Q: What does r²SCAN+rVV10 give for Te₇₀Si₃₀ glass (remark: a learned potential made the glass; its conductivities tend to be high)?
A: The minimum thermal conductivity κ_min at 300 K from the Cahill model is 0.23 W/(m·K), the glass-limit thermal conductivity from Cahill's formula for T ≫ Θ_D is 0.23 W/(m·K), the v_L is 2.16 km s⁻¹ and the transverse sound velocity is 1.20 km s⁻¹.

Task: estimate the HSE06 result for Al₂O₃–SrO–SiO₂ glass (56.2 mol% Al₂O₃, 25 mol% SrO, 18.8 mol% SiO₂) (remark: a learned potential made the glass).
Answer: theoretical E_g including tail states 5.234 eV